When antiperovskite Mg3NBi is calculated with PBEsol, the hole effective mass mh* harmonically averaged over directions is 0.114 m_0, the isotropic shear modulus μ (Hill approximation) is 58.25 GPa, the VRH-averaged elastic modulus E is 140.0 GPa, the C11 is 139.0 GPa and the C12 is 48.00 GPa.
We ran PBEsol on rhombohedral yttrium lutetium oxide YLuO3 in R32, no. 155 (remark: doubtful) and found that its hole effective mass mh* harmonically averaged over directions is 1.911 m_0.
When tetragonal Rb2NaAsBr2Cl4 in I4/mmm, no. 139 is calculated with PBEsol (remark: doubtful), the hole effective mass mh* harmonically averaged over directions is 2.444 m_0.
When triclinic CsK3H4O4 in P1, no. 1 is calculated with r2SCAN (remark: doubtful), the hole effective mass mh* harmonically averaged over directions is 2.896 m_0.